Computed values

Task: estimate the PBEsol result for Nb_2/β-Si3N4(10-10) with surface NH2 and NH densities of 4.5 and 4.5 nm⁻², respectively (most stable cluster geometry obtained, surface reaction not included) (remark: the same calculation in r2SCAN+rVV10 missed its lab check; may include a change of the surface itself; rests on an intact structure that is metastable against reacting with the surface; the program warned about an electronic state).
Answer: per-atom atomization energy of the supported cluster, to free atoms and the bare surface 3.81 eV

Q: What does r2SCAN+rVV10 give for a 6-atom Co cluster on α-cristobalite SiO2(101) with 4.9 Cl per nm² (lowest form found, unreacted with the surface) (remark: this method missed its lab check; rests on an intact structure that is metastable against reacting with the surface)?
A: The per-atom atomization energy of the supported cluster, to free atoms and the bare surface is 2.55 eV, the dissociation energy into adsorbed 4-atom and 2-atom clusters is 4.21 eV and the dissociation energy into adsorbed 3-atom and 3-atom clusters is 4.56 eV.

Task: estimate the PBEsol result for a 3-atom Pt cluster on bare C54-TiSi2(001) (most stable isomer identified, with any surface reaction) (remark: the same calculation in r2SCAN+rVV10 missed its lab check; may include a change of the surface itself; it reacts with the surface, and a lower structure may well be missing; the program warned about an electronic state; the thin slab distorts; the surface is metastable, as it has a lower form).
Answer: per-atom atomization energy of the supported cluster, to free atoms and the bare surface 7.37 eV

Task: estimate the rev-vdW-DF2 result for a cluster of 3 Sn atoms on a single layer of 1T-SnS2 (most stable cluster geometry obtained, surface reaction not included) (remark: the same calculation in r2SCAN+rVV10 missed its lab check; the program warned about an electronic state).
Answer: per-atom atomization energy of the supported cluster, to free atoms and the bare surface 2.84 eV